monoclinic SnIrSe [P2_1/c] / r2SCAN / energy cost of the most favourable interchange of two atoms of different species 4.68 eV
PbZn15Si8O32 [P1] / r²SCANh / computed band gap Eg 3.46 eV
(20-1) monoclinic Ba15SrSn8O32 surface [Cm] / r2SCAN / specific surface energy 0.56 J/m^2
MnIr3 [P63/mmc] / r2SCAN / net spin moment 0.00 μ_B/atom
(110) half-Heusler YNiBi surface [F-43m], without spin polarization / r²SCAN+rVV10 / specific surface energy 1.41 J/m^2
orthorhombic strontium orthogermanate [Pna2_1], iron at an interstitial site (Fe_i) / the study of a defect (r²SCAN, against HSE06's band edges) / E_form (mid-gap Fermi level, growth conditions favoring the defect) 2.04 eV / formation energy of the interstitial with the Fermi level at midgap, referenced to the pure element 2.04 eV
orthorhombic Ca3In2As4 [Pnnm] / r²SCAN+rVV10 / elongation of the Wulff polyhedron 1.03 / flatness of the Wulff construction 1.09 / surface area fraction of the dominant form on the equilibrium crystal shape 24 % / surface energy weighted by Wulff facet area fractions 0.82 J/m^2 / formation energy E_f of 5 nm NPs -0.873 eV atom⁻¹ / Wadell sphericity of the Wulff polyhedron 0.93
(0001) rhombohedral Y3MoO6 surface [R-3] / r2SCAN (remark: may be polar) / specific surface energy 1.43 J/m^2